First-principles data

| crystal | space group | system | method | remark | result |
|---|---|---|---|---|---|
| Sr-Ir-Cu-Zn compound SrIrCuZn | R3m | neutral Ir-on-Zn antisite defect (Ir_Zn), 32-site supercell | HSE12s | - | electronic DOS in a window of about ±0.4 eV centered on the Fermi energy 0.362 states/eV per atom |
| Ti-Ir-Pd compound Ti3Ir2Pd | P4/mmm | neutral Pd-on-Ir antisite defect (Pd_Ir), 24-site supercell | vdW-DF2 | - | electronic DOS in a window of about ±0.4 eV centered on the Fermi energy 1.120 states/eV per atom |
| Al2Cu2NiPtTa2 | P-4m2 | - | DFT-r2SCAN | - | electronic DOS in a window of about ±0.4 eV centered on the Fermi energy 0.413 states/eV per atom |
| Ni-Cu-Al compound NiCu3Al6 | P3m1 | neutral Cu monovacancy (V_Cu) (site 3 of 3), 30-site supercell | DFT-HSE06 | - | electronic DOS in a window of about ±0.4 eV centered on the Fermi energy 0.195 states/eV per atom |
| Ir-Ag-Cu-Al compound IrAg2CuAl4 | P3m1 | neutral Ag-on-Al antisite defect (Ag_Al) (next to 3 Ir), 32-site supercell | DFT-HSE06 | - | electronic DOS in a window of about ±0.4 eV centered on the Fermi energy 0.222 states/eV per atom |
| Mg-La-Ag compound Mg2La3Ag | C2/m | La-site Y (Y_La) (next to 4 Ag, 6 La and 4 Mg), 1 out of 12 | DFT-r2SCAN | - | electronic DOS in a window of about ±0.4 eV centered on the Fermi energy 0.960 states/eV per atom |
| Ca-Mg-Ga compound Ca5MgGa2 | Fmmm | - | DFT-PBEsol | - | electronic DOS in a window of about ±0.4 eV centered on the Fermi energy 0.915 states/eV per atom |
| Ti-Ir-Al compound TiIrAl5 | P4/mmm | - | DFT-HSE06 | - | electronic DOS in a window of about ±0.4 eV centered on the Fermi energy 0.313 states/eV per atom |
| CaRh6As4 | P-6m2 | - | r2SCAN+D3(BJ)-ATM | - | electronic DOS in a window of about ±0.4 eV centered on the Fermi energy 0.446 states/eV per atom |
| Ir-Co compound IrCo4 | I4/mmm | neutral H at an interstitial site (H_i), 25-site supercell | optPBE-vdW | - | electronic DOS in a window of about ±0.4 eV centered on the Fermi energy 1.312 states/eV per atom; spin polarisation near the Fermi level -27.72 %; net spin magnetisation per cell 28.08 μ_B; max. atomic spin moment m_s 1.628 μ_B |
| Al3Au2IrZrHf2 | Amm2 | neutral Au monovacancy (V_Au), 36-site supercell | DFT-PBEsol | - | electronic DOS in a window of about ±0.4 eV centered on the Fermi energy 0.596 states/eV per atom |
| CrV2S4 | P-1 | Zr substituting for V, 1 in 8 | v2-sregTM | doubtful | electronic DOS in a window of about ±0.4 eV centered on the Fermi energy 0.476 states/eV per atom; spin polarisation near the Fermi level -2.68 %; net spin magnetisation per cell 1.628 μ_B; max. atomic spin moment m_s 2.538 μ_B |